Q: What does HSE06 give for a Si atom (bonded to 4 Si at 2.34 to 2.56 Å; 2.1 Å from the defect's centre; 6.3 Å into the Si from the interface) at a Si vacancy (charge -2; 7.7 Å into the Si from the interface) in a stack of SiO₂/Si(001) stack compressed biaxially by 1.5% (remark: one small model of the interface)?
A: The ground-state intrinsic atomic orbital (IAO) charge on the silicon atom is -0.10 e.

Q: What does HSE06 give for a Si atom (bonded to 1 O at 1.67 Å, 1 C at 1.86 Å, 1 Si at 2.32 Å and 1 Ge at 2.33 Å; bonded to the added C; 0.7 Å into the Si0.75Ge0.25 from the Si0.75Ge0.25/SiO2 interface at the channel's upper face) at a Si dangling bond (backed by one Ge, one O and one Si) with added CH3 (charge 0; 0.2 Å into the amorphous SiO2 from the Si0.75Ge0.25/SiO2 interface at the channel's upper face) in a stack of HfO₂/SiO₂ bilayer on (001)-oriented Si₀.₇₅Ge₀.₂₅ epitaxially strained to the Si lattice (remark: one small model of the interface; the alloy is an ordered stand-in)?
A: The ground-state intrinsic atomic orbital (IAO) charge on the silicon atom is 0.87 e.